Calculated properties

At the r²SCAN level, the (11$\bar{2}$0) AgPdV$_{2}$S$_{4}$ surface (P$\bar{3}$m1) (4.7-Å-thick slab) shows an electronic density of states near the Fermi level (within about 0.2 eV) of 0.700 states/eV per atom.
At the vdW-DF-C09 level, AlZn$_{3}$Sc$_{4}$ (R$\bar{3}$m) shows an electronic density of states near the Fermi level (within about 0.2 eV) of 0.799 states/eV per atom.
At the HSE12s level, Rh$_{3}$Ta$_{2}$ (Fdd2) shows an electronic density of states near the Fermi level (within about 0.2 eV) of 0.501 states/eV per atom.
According to optB88-vdW, the (101) PtMo$_{4}$Ta$_{5}$ surface (P4/mmm) (6.3-Å-thick slab) (remark: doubtful) has an electronic density of states near the Fermi level (within about 0.2 eV) of 0.880 states/eV per atom.
At the GGA-PBEsol level, the (010) ordered W$_{0.75}$Mo$_{0.25}$N surface (Pmn2$_{1}$) (11.4-Å-thick slab) shows an electronic density of states near the Fermi level (within about 0.2 eV) of 0.482 states/eV per atom.
At the GGA-PBEsol level, the (100) Zn$_{2}$Rh$_{2}$Ba surface (I4/mmm) (11.2-Å-thick slab) (remark: doubtful) shows an electronic density of states near the Fermi level (within about 0.2 eV) of 0.678 states/eV per atom.
According to optB88-vdW, the (11$\bar{2}$0) Cu$_{4}$NiPtCo$_{2}$ surface (P3m1) (3.8-Å-thick slab) has an electronic density of states near the Fermi level (within about 0.2 eV) of 1.046 states/eV per atom, a DOS spin polarization near E$_{F}$ of -54.72 % and a highest spin magnetic moment among all atomic sites of 1.947 Bohr magnetons.
According to GAM, a thin (100)-oriented layer of Rh$_{2}$BaGeP (ca. 8 Å thick) has an electronic density of states near the Fermi level (within about 0.2 eV) of 0.530 states/eV per atom.
According to EV93, the (110) CoRh$_{4}$ surface (I4/m) (8.3-Å-thick slab) has an electronic density of states near the Fermi level (within about 0.2 eV) of 1.811 states/eV per atom, a DOS spin polarization near E$_{F}$ of -10.59 % and a highest spin magnetic moment among all atomic sites of 2.016 Bohr magnetons.
At the HSE06 level, the (10$\bar{1}$0) Sn$_{3}$Pd$_{2}$RhY$_{3}$ surface (P$\bar{6}$2m) (19.5-Å-thick slab) shows an electronic density of states near the Fermi level (within about 0.2 eV) of 0.363 states/eV per atom.
According to HISS, RuTi$_{2}$B$_{2}$ (P4/mbm) has an electronic density of states near the Fermi level (within about 0.2 eV) of 0.113 states/eV per atom.
According to SCAN+rVV10, the (0001) Au$_{3}$Ba$_{4}$ surface (R$\bar{3}$m) (9.1-Å-thick slab) has an electronic density of states near the Fermi level (within about 0.2 eV) of 1.085 states/eV per atom.